Calculated properties

AgScSe2 (P-3m1), F on Se's site, in the growth that favours it most | r2SCAN with HSE06 band edges | midgap formation energy 1.50 eV
SiTe (Cmc21) | HSE06 | calculated monolayer bandgap E$_g$ 1.12 eV
monoclinic zirconium(IV) oxide, point defect Ba$_{Zr}$ | r²SCAN (remark: the host may rearrange around Ba_Zr(0)) | transition level ε(0/2−) measured from the VBM 0.83 eV
Zn$_3$In$_2$Se$_6$ (R3, rhombohedral), self-trapped hole | r2SCAN+rVV10 (remark: no self-trapped carrier was found) | energy gain upon self-trapping 0.00 eV
Cu2InGaO4 (P-3m1), (01-11) surface, ending in half a plane of Ga over O, from the bulk band edges | r²SCAN | electron affinity (EA) 3.58 eV
In$_2$SeS$_2$ (P-3m1, trigonal), point defect V$_{S}$ | HSE06 (remark: further charges may be stable; By its imaginary polar vibration the perfect crystal would distort at 0 K, and these numbers are for the undistorted form) | transition level ε(2+/+) measured from the VBM 1.05 eV | transition level ε(2+/+) measured down from the CBM 0.00 eV | transition level ε(+/0) measured from the VBM 1.05 eV | transition level ε(+/0) measured down from the CBM 0.00 eV
Sr$_3$W$_2$O$_9$ (C2/c, monoclinic), point defect Cl$_{O}$, on the 8f position with (x, y, z) = (0.16, 0.01, 0.41) | r2SCAN with HSE06 band edges (remark: further charges may be stable) | transition level ε(+/0) measured from the VBM 3.47 eV | transition level ε(+/0) measured down from the CBM 0.83 eV
Sr$_{0.267}$Ba$_{0.733}$S$_3$ (P-42$_1$m, tetragonal), random alloy | HSE06 | calculated electronic band gap 2.50 eV
HfSiO4, Ti migration by the interstitial mechanism, zircon-type, charge +4 | RPA+ on HSE06's orbitals (remark: r2SCAN's barrier changed by +0.55 eV from the smaller supercell to the larger, so it may not be converged in the cell's size; this method missed its lab check) | E$_{mig}$ for diffusion along [0 0 1] 1.25 eV
SmRh$_3$C(100) (Pm-3m, cubic), Rh$_2$C termination above SmRh | r²SCAN | work function φ 5.27 eV
Zn$_2$SnO$_4$ (dizinc stannate) (Cmmm, orthorhombic), point defect Eu$_{Zn}$, at the chemical potential limit most favorable to the defect | r2SCAN with HSE06 band edges (remark: further charges may be stable) | midgap formation energy 0.10 eV
Rb$_2$BeF$_4$ (rubidium fluoroberyllate) (Pnma, orthorhombic), (010) surface, F termination above Rb$_2$BeF$_2$, from the bulk band edges | r²SCAN | VBM depth below vacuum 8.09 eV